Formula  Theory  Work of separation [J/m²]  Shortest distance across [Å]  Interface dipole [eV]
cubic Cu3VSe4(110) with a tetragonal HfSiO4(101) overlayer  r2SCAN+rVV10  0.858  1.96  -0.242